{"formula": "BeZnS₂", "sg": "Cm", "xc": "DFT-PBEsol", "elastic-constant Debye temperature TD [K]": 468.6}
{"formula": "NiWO₄", "sg": "P2₁/c", "xc": "DFT-PBEsol", "elastic-constant Debye temperature TD [K]": 505.9}